First-principles data

crystal; symmetry; system; theory; remark; surface energy σ [J m-2]
O₆Si₂Zr; C2/c, #15; (001) surface, slab thickness = 7.6 Å; PBEsol; -; 1.57
PbYb; P4/mmm, #123; (110) surface, slab thickness = 10.0 Å; r2SCAN+SOC; doubtful: it includes the strain energy of another functional's geometry; 0.62
Ru₆Ti₅W; Immm, #71; (001) surface, slab thickness = 12.9 Å; LDA; doubtful: it includes the strain energy of another functional's geometry; 2.86
AgBa₄Mg₃; P4/mmm, #123; (110) surface, slab thickness = 5.9 Å; HSE06; doubtful: it includes the strain energy of another functional's geometry; 0.39
GeSiC; I-4m2; (100) surface, 8.3 Å film; PET-OMat-S (machine-learned potential); -; 1.23
Br₂Li₄NNa; R-3m, #166; (11-20) surface, slab thickness = 9.5 Å; r²SCAN; -; 0.34
I₄SeTl₂; I4/mmm, #139; (101) surface, slab thickness = 5.9 Å; PET-MAD-S 1.6 (machine-learned potential); -; 0.08
CoNiSi2; P21; (100) surface, 13.2 Å film; r2SCAN+rVV10; doubtful: it includes the strain energy of another functional's geometry; 2.26
CdHg2Se2Te; Cmc21; (100) surface, 6.6 Å film; LDA; doubtful: it includes the strain energy of another functional's geometry; 0.25
BiCa₂Pd₂; C2/c, #15; (100) surface, slab thickness = 19.4 Å; r2SCAN+SOC; doubtful: it includes the strain energy of another functional's geometry; 0.81
BiSbSc₂; Pbcm, #57; (010) surface, slab thickness = 10.8 Å; optB86b-vdW; doubtful: it includes the strain energy of another functional's geometry; 1.02
MoRuNi; P21/m; (010) surface, 6.3 Å film; r2SCAN+rVV10; doubtful: it includes the strain energy of another functional's geometry; 3.03
GaRhY; Pnma, #62; (010) surface, slab thickness = 4.3 Å; PBEsol; -; 1.51
TiRu6Si5; Cmmm; (010) surface, 18.7 Å film; HSE06; doubtful: it includes the strain energy of another functional's geometry; 1.81
Ag2TlAsS4; I222; (010) surface, 6.8 Å film; HISS; doubtful: it includes the strain energy of another functional's geometry; 0.15
ordered Cd₀.₈Hg₀.₂S₀.₈Se₀.₂; Imm2, #44; (010) surface, slab thickness = 8.3 Å; optB88-vdW; doubtful: it includes the strain energy of another functional's geometry; 0.47